Computed values

Calculations on Ir4AgCu in Amm2 ([010] axis strained uniaxially by +2.4%) with MACE-MPA-0 (machine-learned potential) yield a strain energy per atom of 4.098 meV/atom and a uniaxial normal stress (compression negative) of 3.505 GPa.
Calculations on Ti6C3S2 in C2/m ((100) in-plane biaxial strain of -2%) with MACE-MPA-0 (machine-learned potential) yield a strain energy per atom of 9.272 meV/atom and a mean in-plane stress σ∥ (positive = tensile) of -5.902 GPa.
With rVV10, we obtain for C in R-3m (+1% strain along the [0001] axis, no transverse cell relaxation) a strain energy per atom of 0.116 meV/atom and a uniaxial normal stress (compression negative) of 0.399 GPa.
Calculations on PtPd2Au in P4/mmm ((001) in-plane biaxial strain of +3%) with rMS-RPBEl (remark: doubtful) yield a strain energy per atom of 9.689 meV/atom.
Calculations on Fe5Co4Ni in P4/m (+1.5% [100]/[001] shear strain) with MACE-MPA-0 (machine-learned potential) yield a strain energy per atom of 1.152 meV/atom and a shearing stress (τ) of 2.107 GPa.
Calculations on MoMn2Al5 in I4/mmm (-4.5% strain along the [100] axis, no transverse cell relaxation) with HSE06 hybrid DFT (remark: doubtful) yield a strain energy per atom of 20.19 meV/atom and a uniaxial normal stress (compression negative) of -9.889 GPa.
Calculations on NaCa2Ga4 in Immm ((100) in-plane biaxial strain of -1.5%) with MACE-MPA-0 (machine-learned potential) (remark: doubtful: it relaxed to a cell whose proportions differ from the given one's by over 8%) yield a strain energy per atom of 1.969 meV/atom and a mean in-plane stress σ∥ (positive = tensile) of -0.854 GPa.
With r2SCAN meta-GGA, we obtain for In5GaP4Sb2 in Pmm2 ((010) in-plane biaxial strain of -1.6%) a strain energy per atom of 5.480 meV/atom and a mean in-plane stress σ∥ (positive = tensile) of -1.980 GPa.
Calculations on In5GaN2As4 in Cm (-3% biaxial strain parallel to (010), zero out-of-plane strain) with DFT (PBEsol) yield a strain energy per atom of 20.90 meV/atom and a mean in-plane stress σ∥ (positive = tensile) of -5.039 GPa.
With r2SCAN meta-GGA, we obtain for wolframite-type MgWO4 in P2/c (+1% biaxial strain parallel to (001), zero out-of-plane strain) a strain energy per atom of 1.902 meV/atom and a mean in-plane stress σ∥ (positive = tensile) of 3.215 GPa.
Calculations on ScICl in P1 ((001) in-plane biaxial strain of -0.75%) with rev-vdW-DF2 yield a strain energy per atom of 0.859 meV/atom and a mean in-plane stress σ∥ (positive = tensile) of -0.539 GPa.
Calculations on Ru (+1.12% [1-100]/[0001] shear strain) with GFN1-xTB (tight binding) yield a strain energy per atom of 0.768 meV/atom and a shearing stress (τ) of 1.519 GPa.